First-principles data

low-density amorphous InGaZnO4 (4.75 g/cm³), Zn atom (neighbours O at 1.92, 1.97, 2.00 and 2.00 Å; nearest metal Zn at 3.17 Å; 3.14 Å from the defect) at an O vacancy holding one H (charge 0; as H on metal; the missing O was bonded to 2 In and 1 Ga; nearest metals Ga at 1.8 Å, In at 2.0 Å, In at 3.0 Å, Zn at 3.1 Å and In at 3.8 Å) by LAK on r²SCAN geometries (remark: a learned potential made the glass; this form is never the stable one in HSE06) => net s spin on the atom (in its PAW sphere) 0.001 electrons, net p spin on the atom (in its PAW sphere) 0.002 electrons, net d spin on the atom (in its PAW sphere) 0.004 electrons